First-principles data

At the r2SCAN+rVV10 level, Na2Si2O5 (Ccc2) shows a hole self-trapping energy of 1.09 eV and a depth of the hole polaron level of 2.59 eV.